{"formula": "film of Ca(111) on HfSi(210)", "xc": "r2SCAN+rVV10", "interfacial spacing d [Å]": 2.28}
{"formula": "film of Pt(001) on zinc blende-type BN(110)", "xc": "r2SCAN+rVV10", "interfacial spacing d [Å]": 1.89}
{"formula": "film of Ag(001) on YPO4(100)", "xc": "r2SCAN+rVV10", "interfacial spacing d [Å]": 2.18}
{"formula": "film of Ag(111) on Li-terminated LiAlO2(101)", "xc": "r2SCAN+rVV10", "interfacial spacing d [Å]": 2.06}
{"formula": "film of Sn(100) on InTaO4(−111)", "xc": "r2SCAN+rVV10", "interfacial spacing d [Å]": 2.14}
{"formula": "Fe(110) on KBr(110) (rock salt structure)", "xc": "r2SCAN+rVV10", "interfacial spacing d [Å]": 2.53}
{"formula": "Mo(110) on TiAl-ended Ti3AlN(001) (antiperovskite structure)", "xc": "r2SCAN+rVV10", "interfacial spacing d [Å]": 2.21}
{"formula": "film of Cr(110) on ScN(001)", "xc": "r2SCAN+rVV10", "interfacial spacing d [Å]": 1.60}
{"formula": "film of Sb(0001) on SrSnO3(001)", "xc": "r2SCAN+rVV10", "interfacial spacing d [Å]": 1.78}
{"formula": "Pd(111) on SiC(110) (zinc blende structure)", "xc": "r2SCAN+rVV10", "interfacial spacing d [Å]": 1.94}
{"formula": "film of RuAl(110) on KCl(110)", "xc": "r2SCAN+rVV10", "interfacial spacing d [Å]": 2.72}
{"formula": "film of Cr(110) on rutile-type TiO2(110)", "xc": "r2SCAN+rVV10", "interfacial spacing d [Å]": 1.20}
{"formula": "film of K(110) on La-terminated La2SiO5(010)", "xc": "r2SCAN+rVV10", "interfacial spacing d [Å]": 2.16}
{"formula": "Ti(0001) on KBr(001) (rock salt structure)", "xc": "r2SCAN+rVV10", "interfacial spacing d [Å]": 2.22}
{"formula": "film of Mo(110) on Y2Si2O7(111)", "xc": "r2SCAN+rVV10", "interfacial spacing d [Å]": 1.28}
{"formula": "film of W(110) on bixbyite-type In2O3(110)", "xc": "r2SCAN+rVV10", "remark": "the interface didn't stay intact", "interfacial spacing d [Å]": 1.31}
{"formula": "film of Ta(110) on BaO(001)", "xc": "r2SCAN+rVV10", "interfacial spacing d [Å]": 2.28}
{"formula": "film of Ag(111) on rock salt-type TaN(001)", "xc": "r2SCAN+rVV10", "interfacial spacing d [Å]": 2.64}
{"formula": "Fe(110) on ZrO2(001) (tetragonal zirconia structure)", "xc": "r2SCAN+rVV10", "interfacial spacing d [Å]": 1.51}
{"formula": "film of Pd(001) on LaAlO3(11−20)", "xc": "r2SCAN+rVV10", "interfacial spacing d [Å]": 1.74}
{"formula": "film of Mo(110) on corundum-type Al2O3(11−20)", "xc": "r2SCAN+rVV10", "interfacial spacing d [Å]": 1.65}
{"formula": "film of Ir(111) on KBr(001)", "xc": "r2SCAN+rVV10", "interfacial spacing d [Å]": 2.82}
{"formula": "film of Sb(0001) on baddeleyite-type HfO2(001)", "xc": "r2SCAN+rVV10", "interfacial spacing d [Å]": 2.30}
{"formula": "film of Pt(001) on BeAl2O4(100)", "xc": "r2SCAN+rVV10", "interfacial spacing d [Å]": 1.76}
{"formula": "Pd(001) on MgWO4(010) (wolframite structure)", "xc": "r2SCAN+rVV10", "interfacial spacing d [Å]": 2.16}
{"formula": "film of CoAl(110) on KBr(110)", "xc": "r2SCAN+rVV10", "interfacial spacing d [Å]": 2.64}
{"formula": "Co(0001) on W-ended WC(0001) (tungsten carbide structure)", "xc": "r2SCAN+rVV10", "interfacial spacing d [Å]": 2.20}
{"formula": "film of Ir(001) on LaGaO3(120)", "xc": "r2SCAN+rVV10", "remark": "the interface didn't stay intact", "interfacial spacing d [Å]": 1.48}
{"formula": "film of Be(0001) on YF3(111)", "xc": "r2SCAN+rVV10", "interfacial spacing d [Å]": 1.97}
{"formula": "film of CuZn(110) on polar orthorhombic hafnia-type ZrO2(100)", "xc": "r2SCAN+rVV10", "interfacial spacing d [Å]": 1.80}
{"formula": "film of Al(111) on C-terminated WC(0001)", "xc": "r2SCAN+rVV10", "interfacial spacing d [Å]": 1.32}
{"formula": "film of Ti(0001) on TiAl-terminated Ti3AlN(111)", "xc": "r2SCAN+rVV10", "interfacial spacing d [Å]": 2.31}